Calculated properties

Task: estimate the r²SCAN result for orthorhombic magnesium selenate (No. 63) (spin-restricted).
Answer: enthalpy of formation -1.57 eV per atom
In experiments on MgSeO4 (phase not stated), the formation enthalpy is -968.51 kJ/mol (298 K).

Q: What does r²SCAN give for CaZrSb (I4/mmm)?
A: The enthalpy of formation is -0.87 eV per atom.

Task: estimate the r²SCAN result for zircon-type neodymium orthovanadate.
Answer: enthalpy of formation -3.25 eV per atom

Q: What does r²SCAN give for tetragonal La4Pt4Sr (No. 87)?
A: The enthalpy of formation is -1.10 eV per atom.

Q: What does r2SCAN+rVV10 give for monoclinic CdC6O4N10H8 (No. 15)?
A: The enthalpy of formation is -0.29 eV per atom.

Q: What does HSE06 give for TiVO3 (R3c)?
A: The enthalpy of formation is -2.96 eV per atom.

Q: What does r²SCAN give for LiCu2As2 (C2/m)?
A: The enthalpy of formation is -0.25 eV per atom.

Q: What does r²SCAN give for orthorhombic Cu4Ge2Sn2Tb3 (No. 71)?
A: The enthalpy of formation is -0.66 eV per atom.